Computed values

HSE gives trigonal HfMo2O8 (P-3m1) a magnetic moment of 0.00 μB per atom.
GGA-PBE gives V11Ga2Al3 (Cmm2) a magnetic moment of 0.08 μB per atom.
r²SCAN gives Co3CdN (Pm-3m) a magnetic moment of 0.75 μB per atom.
r²SCAN predicts that ScGa2 (Imma) has a magnetic moment of 0.00 μB per atom.
GGA-PBE gives Pr5Fe2B6 (R-3m) (remark: 4f moments left out) a magnetic moment of 0.05 μB per atom.
GGA-PBE gives DyTl (P4/mmm) (remark: 4f moments left out) a magnetic moment of 0.00 μB per atom.
r2SCAN+D4 predicts that La2AsI2 (P-3m1) has a magnetic moment of 0.00 μB per atom.
r2SCAN+rVV10 predicts that double perovskite La2CoFeO6 (R-3) has a magnetic moment of 0.50 μB per atom.
GGA-PBE predicts that NaBF4 (F-43m) has a magnetic moment of 0.00 μB per atom.
r2SCAN+rVV10 predicts that Tl4Hg3O4 (P2/m) has a magnetic moment of 0.00 μB per atom.
HSE gives LuAgCu4S4 (P2/m) a magnetic moment of 0.00 μB per atom.
r²SCAN predicts that La4N2Se3 (C2/c) has a magnetic moment of 0.00 μB per atom.
r²SCAN predicts that Cr3O8 (P21/c) has a magnetic moment of 0.00 μB per atom.
r²SCAN gives Y2Hf2O7 (Amm2) a magnetic moment of 0.00 μB per atom.
r2SCAN+U predicts that NaCrCl3 (Cc) has a magnetic moment of 0.80 μB per atom.
r2SCAN+rVV10 predicts that FrSbS2 (P21/c) has a magnetic moment of 0.00 μB per atom.
r²SCAN predicts that Sr3Ag13In2 (Cmmm) has a magnetic moment of 0.00 μB per atom.
r2SCAN+U predicts that UBO4 (I41/amd) has a magnetic moment of 0.00 μB per atom.
GGA-PBE gives C1b MnPtSn a magnetic moment of 1.23 μB per atom. As measured, it has a saturation moment per atom of 1.17 μB (ground state).
HSE predicts that Cs3Hg2Cl7 (Pmm2) has a magnetic moment of 0.00 μB per atom.
HSEsol predicts that ordered Ba0.5Sr0.5I2 (Pmc21) has a magnetic moment of 0.00 μB per atom.
r2SCAN+rVV10 predicts that zinc blende CuBr has a magnetic moment of 0.00 μB per atom.
GGA-PBE predicts that MgPtSi (Pnma) has a magnetic moment of 0.00 μB per atom.
r2SCANh predicts that CsSb3O4Cl2 (P1) has a magnetic moment of 0.00 μB per atom.